Simulation summary

With rev-vdW-DF2, we obtain for the reaction Mo(PhMe)2* → Mo(cyclo[C(CH2)CHCHCHCHCH])(PhMe)* + H* on Mo(110) precovered with 9.1 NH per nm² (surface cell area 1.75 nm²) (remark: the layer has a lower arrangement that the search missed; the barrier may be too high, as the path starts above the reactants' lowest state; the layer rearranges into a higher form than its reference, and a lower one may exist) a transition-state C–H bond length for the bond being broken of 1.54 Å, an imaginary frequency of the transition state (magnitude, rigid slab) of 767 cm⁻¹, a net charge on the adsorbate at the saddle point (Bader partitioning) of -1.12 e and a ZPE correction to the forward barrier of -0.17 eV.

With rev-vdW-DF2, we obtain for hydrogen transfer from cyclo[CCHCHCHCH]* to the mixed Si–Ti-terminated C54-TiSi2(131) surface (axes a < b < c), giving cyclo[CCCHCHCH]* + H* a transition-state C–H bond length for the bond being broken of 1.44 Å, an imaginary frequency of the transition state (magnitude, rigid slab) of 1091 cm⁻¹, a net charge on the adsorbate at the saddle point (Bader partitioning) of -1.81 e and a ZPE correction to the forward barrier of -0.19 eV.

Calculations on the elementary step CH3CH(CH3)OH* → CH3CH(CH2)OH* + H* on CO-covered Ir(111) with 7.8 preadsorbed CO per nm² (surface cell area 1.03 nm²) with rev-vdW-DF2 (remark: the layer rearranges into a higher form than its reference, and a lower one may exist) yield a transition-state C–H bond length for the bond being broken of 1.50 Å, an imaginary frequency of the transition state (magnitude, rigid slab) of 830 cm⁻¹, a net charge on the adsorbate at the saddle point (Bader partitioning) of 0.18 e and a ZPE correction to the forward barrier of -0.12 eV.

Calculations on the reaction Ru(CH2CHCHCH2)(PhEt)* + O* → Ru(CH2CHCHCH)(PhEt)* + OH* on Ru(0001) precovered with 7.5 O per nm² (1.59 nm² cell, PhEt: ethylbenzene) with rev-vdW-DF2 (remark: the barrier may be far too high, as the path may not begin at the reactant's lowest pose) yield a transition-state C–H bond length for the bond being broken of 1.45 Å, a forming H-O bond distance at the TS of 1.17 Å, an imaginary frequency of the transition state (magnitude, rigid slab) of 1179 cm⁻¹, a net charge on the adsorbate at the saddle point (Bader partitioning) of -0.32 e and a ZPE correction to the forward barrier of -0.14 eV.

With rev-vdW-DF2, we obtain for the reaction Rh(C2H4)2(acac)* → Rh(CH3C(O)CHC(CH2)O)(C2H4)2* + H* on Rh(111) precovered with 10.2 H per nm² (1.57 nm² cell, acac: acetylacetonate) a transition-state C–H bond length for the bond being broken of 1.41 Å, an imaginary frequency of the transition state (magnitude, rigid slab) of 747 cm⁻¹, a net charge on the adsorbate at the saddle point (Bader partitioning) of -0.24 e and a ZPE correction to the forward barrier of -0.16 eV.

Calculations on the reaction Sc(N(CH3)2)3* → Sc(CH3NCH2)(N(CH3)2)2* + H* on Al/Sc-terminated Al3Sc(111) precovered with 10.3 H per nm² (surface cell area 2.03 nm²) with rev-vdW-DF2 yield a transition-state C–H bond length for the bond being broken of 2.03 Å, an imaginary frequency of the transition state (magnitude, rigid slab) of 71 cm⁻¹, a net charge on the adsorbate at the saddle point (Bader partitioning) of -0.41 e and a ZPE correction to the forward barrier of -0.12 eV.

With rev-vdW-DF2, we obtain for the decomposition of CCCHCC* to CCCCC* + H* over Al/Co-terminated CoAl(110) in the presence of preadsorbed atomic iodine (3.3 atoms/nm²) (surface cell area 0.91 nm²) a transition-state C–H bond length for the bond being broken of 1.49 Å, an imaginary frequency of the transition state (magnitude, rigid slab) of 1201 cm⁻¹, a net charge on the adsorbate at the saddle point (Bader partitioning) of -2.08 e and a ZPE correction to the forward barrier of -0.20 eV.

Calculations on the reaction cyclo[CCH2CH2CHCCHCH2CH]* → cyclo[CCHCH2CHCCHCH2CH]* + H* on Pt(111) with rev-vdW-DF2 yield a transition-state C–H bond length for the bond being broken of 1.58 Å, an imaginary frequency of the transition state (magnitude, rigid slab) of 787 cm⁻¹, a net charge on the adsorbate at the saddle point (Bader partitioning) of 0.05 e and a ZPE correction to the forward barrier of -0.14 eV.